## barium calcium selenide (BaCa3Se4) (space group Cmmm), cell parameters taken from BaCa3S4
HSE results
calculated Eg^dir: 2.569 eV
shear modulus (VRH average): 37.48 GPa
Hill-averaged Young's modulus: 96.37 GPa
νH: 0.286
polycrystalline longitudinal elastic wave velocity vl: 5.184 km s⁻¹
aggregate shear-wave velocity VS: 2.840 km s⁻¹

## PbGe4SiN8 (space group I-4)
TASK results
calculated Eg^dir: 2.315 eV

## scandium molybdenum oxide (Sc6MoO12) (space group R-3)
LDA results
calculated Eg^dir: 2.545 eV

## gallium chloride (GaCl3) (space group P21/c), pressure: 8 GPa
evGW0@PBEsol results
calculated Eg^dir: 5.590 eV

## Ba3Al2O6 (space group I4/mmm)
r2SCANh results
calculated Eg^dir: 2.752 eV
median optical transition energy: 11.02 eV

## CsLi2AsO4 (space group I-42m)
r2SCANh results
calculated Eg^dir: 5.101 eV

## magnesium lanthanum titanium oxide (MgLa2TiO6) (space group R-3)
HSE results
calculated Eg^dir: 4.996 eV

## iron indium oxide (FeInO4) (space group I41md), cell parameters taken from FeAlO4
GGA-PBEsol results
remark: doubtful: the gap is so narrow that the bands may be crossed or inverted
calculated Eg^dir: 0.320 eV